| Compound | Case | Functional | Remark | Result |
|---|---|---|---|---|
| the aqueous equilibrium [Ce(H2O)8]³⁺ + C4H4O5²⁻ ⇌ [Ce(C4H4O5)(H2O)6]⁺ + 2 H2O | ligand, in any protonation state: L-malate | PBE0-D3(BJ)/SMD//B3LYP-D4 with no outer waters | the same calculation in ωB97M-V/SMD missed its lab check; the method's mean absolute error on like measurements is 10.0 log units | log10 of the binding constant at 25 °C 13.2 |
| displacement of 3 H2O from [Co(H2O)6]²⁺(aq) by C6H8N3O2⁻(aq) to form [Co(C6H8N3O2)(H2O)3]⁺(aq) | ligand, in any protonation state: L-histidinate | PBE0-D3(BJ)/SMD//B3LYP-D4 with 12 explicit outer waters | the same calculation in ωB97M-V/SMD missed its lab check; the method's mean absolute error on like measurements is 3.3 log units | log10 of the binding constant at 25 °C 13.4 |
| the aqueous equilibrium [Mn(C3H2O4)(H2O)4] + C3H2O4²⁻ ⇌ [Mn(C3H2O4)2(H2O)2]²⁻ + 2 H2O | ligand, in any protonation state: malonate | ωB97M-V/SMD//B3LYP-D4 with no outer waters | this method missed its lab check; the method's mean absolute error on like measurements is 9.3 log units | log10 of the binding constant at 25 °C 9.2; standard Gibbs energy of reaction at 25 °C -52.5 kJ/mol |
| reaction of aqueous Cu(NO3)2(H2O)4 with NO3⁻ to form Cu(NO3)3(H2O)3⁻ and H2O | ligand, in any protonation state: nitrate | r2SCAN-D4/SMD//B3LYP-D4 with 12 explicit outer waters | the same calculation in ωB97M-V/SMD missed its lab check; the method's mean absolute error on like measurements is 2.9 log units | log10 of the binding constant at 25 °C 1.6 |
| aqueous [Al(C3H2O4)2(H2O)2]⁻ + C3H2O4²⁻ ⇌ [Al(C3H2O4)3]³⁻ + 2 H2O | ligand, in any protonation state: malonate | PBE0-D3(BJ)/SMD//B3LYP-D4 with no outer waters | the same calculation in ωB97M-V/SMD missed its lab check; the method's mean absolute error on like measurements is 10.0 log units | log10 of the binding constant at 25 °C 12.4 |
| the aqueous equilibrium [Y(C3H2O4)(H2O)5]⁺ + C3H2O4²⁻ ⇌ [Y(C3H2O4)2(H2O)5]⁻ | ligand, in any protonation state: malonate | ωB97M-V/SMD//B3LYP-D4 with no outer waters | this method missed its lab check; the method's mean absolute error on like measurements is 9.3 log units | log10 of the binding constant at 25 °C 9.1; standard Gibbs energy of reaction at 25 °C -52.1 kJ/mol |
| the aqueous equilibrium [Cd(C6H4O2)(H2O)3] + C6H4O2²⁻ ⇌ [Cd(C6H4O2)2(H2O)2]²⁻ + H2O | ligand, in any protonation state: catecholate | r2SCAN-D4/SMD//B3LYP-D4 with 12 explicit outer waters | the same calculation in ωB97M-V/SMD missed its lab check; the method's mean absolute error on like measurements is 2.9 log units | log10 of the binding constant at 25 °C 5.4 |
| the aqueous equilibrium [Mn(C2O4)(H2O)4] + C2O4²⁻ ⇌ [Mn(C2O4)2(H2O)2]²⁻ + 2 H2O | ligand, in any protonation state: oxalate | PBE0-D3(BJ)/SMD//B3LYP-D4 with no outer waters | the same calculation in ωB97M-V/SMD missed its lab check; the method's mean absolute error on like measurements is 10.0 log units | log10 of the binding constant at 25 °C 8.3 |